We ran r2SCAN + Boltzmann transport on Sc$_2$RuIn [#123] (remark: this method missed its lab check) and found that its electrical resistivity due to phonon scattering at 673 K, current along a is 42.7 μΩ·cm, its ρ$_{ph}$ along the c axis at 673 K is 21.2 μΩ·cm and its directionally averaged electron-phonon resistivity at 673 K is 31.9 μΩ·cm.
We ran r2SCAN + Boltzmann transport on IrO2 [P42/mnm] (remark: this method missed its lab check) and found that its electrical resistivity due to phonon scattering at 673 K, current along a is 25.2 μΩ·cm, its ρ$_{ph}$ along the c axis at 673 K is 41.9 μΩ·cm and its directionally averaged electron-phonon resistivity at 673 K is 29.1 μΩ·cm.
We ran r2SCAN with spin–orbit coupling + Boltzmann transport on D022 TaNi$_3$ (remark: the same calculation in r2SCAN missed its lab check) and found that its electrical resistivity due to phonon scattering at 673 K, current along a is 21.3 μΩ·cm, its ρ$_{ph}$ along the c axis at 673 K is 28.9 μΩ·cm and its directionally averaged electron-phonon resistivity at 673 K is 23.4 μΩ·cm.
When β1-PdZn is calculated with PBEsol + Boltzmann transport (remark: the same calculation in r2SCAN missed its lab check), the electrical resistivity due to phonon scattering at 673 K, current along a is 10.9 μΩ·cm, the ρ$_{ph}$ along the c axis at 673 K is 5.76 μΩ·cm and the directionally averaged electron-phonon resistivity at 673 K is 8.41 μΩ·cm.
When Ta$_2$Be [#140] is calculated with PBEsol + Boltzmann transport (remark: the same calculation in r2SCAN missed its lab check; the mean free path is too short for Boltzmann transport to be reliable), the electrical resistivity due to phonon scattering at 673 K, current along a is 97.6 μΩ·cm, the ρ$_{ph}$ along the c axis at 673 K is 57.1 μΩ·cm and the directionally averaged electron-phonon resistivity at 673 K is 79.0 μΩ·cm.
We ran RPBE + Boltzmann transport on LuRh$_3$B$_2$ [#191] (remark: the same calculation in r2SCAN missed its lab check; the mean free path is too short for Boltzmann transport to be reliable) and found that its electrical resistivity due to phonon scattering at 673 K, current along a is 226 μΩ·cm, its ρ$_{ph}$ along the c axis at 673 K is 39.6 μΩ·cm and its directionally averaged electron-phonon resistivity at 673 K is 87.9 μΩ·cm.
When breithauptite (NiSb) [#194] is calculated with PBEsol + Boltzmann transport (remark: the same calculation in r2SCAN missed its lab check), the electrical resistivity due to phonon scattering at 673 K, current along a is 18.9 μΩ·cm, the ρ$_{ph}$ along the c axis at 673 K is 24.8 μΩ·cm and the directionally averaged electron-phonon resistivity at 673 K is 20.5 μΩ·cm.